DFT results

Compound & Symmetry & System & Method & Electron effective mass m* [m0] \\
\hline
Ca6HfS8 & Fm-3m & -3% uniaxial strain along [111] & HSE06 hybrid DFT & 0.54 \\